DFT results

| Compound | Case | Method | Remark | Result |
|---|---|---|---|---|
| V_O with added N near the a-Al2O3/a-InGaZnO4 interface | 0.2 Å into the amorphous InGaZnO4 from interface 1 | r2SCAN | one site in one model; a lower structure may be missing; includes a wider rearrangement of the stack; not checked against measurements | passivation energy with respect to molecular N2 for EF at midgap of amorphous InGaZnO4 (exothermic < 0) 1.53 eV; reaction energy of passivation by NH3 with release of 3/2 H2, Fermi level at midgap of amorphous InGaZnO4 (negative = exothermic) 2.52 eV |
| V_O with added N near the a-HfO2/a-InGa3Zn2O8 interface | 0.7 Å into the amorphous InGa3Zn2O8 from interface 1 | r2SCAN | one site in one model; a nearby site is lower; a lower state of another sort isn't counted; a lower structure may be missing; includes a wider rearrangement of the stack; not checked against measurements | passivation energy with respect to molecular N2 for EF at midgap of amorphous InGa3Zn2O8 (exothermic < 0) 0.81 eV; reaction energy of passivation by NH3 with release of 3/2 H2, Fermi level at midgap of amorphous InGa3Zn2O8 (negative = exothermic) 1.80 eV |